According to PBEsol on HSE06 geometries, a regular Si-Si bond with added 2 F (charge 0; 0.6 Å into the Si from the interface; nearest its centre are Si at 1.3 Å, O at 1.6 Å and O at 1.6 Å) in a stack of SiO2 on Si(001) (model 3) (remark: atoms' shifts narrowly missed their lab check; one small model of the interface; atoms move off their sites) has an initial-state Si 2p binding energy shift due to the defect, for a single atom 1.3 Å from the defect centre of 0.49 eV, an initial-state ΔBE(O 1s) due to the defect (single atom, lower ΔBE of 2 site types 1.6 Å from defect center) of -0.15 eV, an initial-state O 1s BE shift due to the defect for the atom with the higher of 2 distinct values 1.6 Å from its center of 0.20 eV, an initial-state Si 2p binding energy shift due to the defect, for a single atom 2.6 Å from the defect centre of 0.77 eV, an initial-state O 1s binding energy shift due to the defect, for a single atom 2.6 Å from the defect centre of 0.18 eV and an initial-state Si 2p binding energy shift due to the defect, for a single atom 3.0 Å from the defect centre of -0.44 eV.